DFT results

PBEsol gives a neutral Si-on-Ir antisite in IrNiGe2Si2 (space group R-3m) (24-atom cell, from the pure elements) a formation enthalpy of 1.69 eV.

SevenNet-0+D3(BJ) (machine-learned potential) gives Zn3STe2 (space group Imm2, no. 44) a Voigt–Reuss–Hill shear modulus of 14.14 GPa, a modulus of elasticity (Hill average) of 39.23 GPa, a VRH Poisson's ratio of 0.387, a longitudinal sound velocity v_l (polycrystalline) of 3.794 km s⁻¹, a speed of sound (shear waves, polycrystal) of 1.629 km s⁻¹ and a Θ_D (elastic) of 187.2 K.

EAM (force field) predicts that ZrNiAuAl (space group P-3m1) has a Voigt–Reuss–Hill shear modulus of 11.45 GPa, a modulus of elasticity (Hill average) of 33.20 GPa, an elastic modulus C11 of 114.8 GPa, an elastic modulus C12 of 109.0 GPa, an elastic modulus C13 of 92.71 GPa and an elastic modulus C33 of 170.9 GPa.

PBEsol predicts that the (010) surface of Li2ZrO3 (space group Cmmm) (14.2 Å film) has an E_surf of 0.59 J/m^2.

BLYP gives a (10-10) film of Mg3Y3Ir2Au (about 13 Å thick (on the ordered crystal's own axes)) a density of states within about 0.2 eV of the Fermi energy of 0.611 states/eV per atom.

AM05 predicts that a neutral niobium antisite on the tantalum site in TaNbSn (space group I4mm, no. 107) (relative to the pure elements, supercell of 27 atoms) (remark: doubtful: it includes the strain energy of another functional's geometry) has a formation enthalpy of -0.22 eV.

rSCAN gives a neutral copper interstitial defect in PbB2O3F2 (space group P31m, no. 157) (24-atom supercell) a total magnetization of the cell of 1 μB and a maximum spin magnetic moment on a single atom of 0.296 μB.

HSE06 predicts that BaPdIn(10-10) (space group P-62m, no. 189) (6.7 Å slab) (remark: doubtful) has a density of states within about 0.2 eV of the Fermi energy of 0.482 states/eV per atom.